Simulation summary

crystal; symmetry; theory; remark; result; lab value
Re(0001) on ZrO2(101) (tetragonal zirconia structure); -; r2SCAN+rVV10; -; interlayer distance at the interface 1.64 Å; -
P-6m2 WN(0001) on P63/mmc V2AlC(0001), fit 2; -; r2SCAN+rVV10; -; "W_sep 6.64 J m-2; d_min (film–substrate) 2.44 Å; work function difference (WN minus V2AlC) 0.333 eV"; -
AlCuY; P-62m; r2SCAN+rVV10; -; adhesion energy per unit area on MgO(001) at the r²SCAN+rVV10 level 0.84 J m-2; -
P-62m Pt2Ge(10-10) on R-3m Bi2Te2S(0001); -; r2SCAN+rVV10; this method failed a lab check: work of separation; W_sep 0.849 J m-2; -
C15 PrMg2(111) on a hexagonal GaN(10-10) substrate; -; r2SCAN+rVV10; -; "d_min (film–substrate) 2.63 Å; interfacial dipole -0.714 eV"; -
KTaO3/KTa0.25Nb0.75O3 heterostructure, coherently strained to (001)-oriented KTa0.25Nb0.75O3; -; a dielectric-dependent hybrid with spin–orbit coupling; -; "barrier height for holes going from KTaO3 to KTa0.25Nb0.75O3 -0.157 eV; theoretical band gap E_g of KTaO3 3.77 eV; theoretical band gap E_g of KTa0.25Nb0.75O3 3.02 eV"; -
antifluorite Na2Te(111) on a cubic SrO(100) substrate; -; r2SCAN+rVV10; -; "W_sep 0.378 J m-2; d_min (film–substrate) 2.35 Å; interfacial dipole 0.00920 eV"; -
rock-salt NdN(100) on cubic KCl(100); -; r2SCAN+rVV10 with HSE06 band edges; 4f levels left out; "barrier height for holes going from NdN to KCl 4.80 eV; barrier height for electrons going from KCl to NdN -1.30 eV"; -
Hg0.25Mg0.75S0.875Te0.125/GaAs0.3125P0.0625Sb0.625 heterostructure, coherently strained to (110)-oriented InP; -; HSE06 with spin–orbit coupling; -; "barrier height for holes going from Hg0.25Mg0.75S0.875Te0.125 to GaAs0.3125P0.0625Sb0.625 -1.62 eV; theoretical band gap E_g of Hg0.25Mg0.75S0.875Te0.125 2.18 eV; theoretical band gap E_g of GaAs0.3125P0.0625Sb0.625 0.682 eV"; -
Al9Co4Er11; Cmmm; DFT-r2SCAN; "4f moments left out; the magnetic order is undecided"; "max. atomic moment 0.95 μB; magnetization 0.00 T; magnitude of the spin polarization at the Fermi level 0.00 %; energy by which FM order is favored over the best competing order -6 meV per magnetic atom"; -
tetragonal CuGaSe2(110) on cubic ZnSe(110); -; r2SCAN+rVV10 with HSE06 band edges; -; "barrier height for holes going from CuGaSe2 to ZnSe 0.729 eV; barrier height for electrons going from ZnSe to CuGaSe2 -0.249 eV"; the interface of ZnSe with CuGaSe2 (chalcopyrite): valence band offset 0.6 eV (in size, XPS)
β-(In0.125Ga0.875)2O3/β-Al0.75In0.25GaO3 heterostructure, coherently strained to (−201)-oriented β-Ga2O3; -; a dielectric-dependent hybrid with spin–orbit coupling; this method failed a lab check: barrier for holes; barrier height for holes going from β-(In0.125Ga0.875)2O3 to β-Al0.75In0.25GaO3 0.0965 eV; -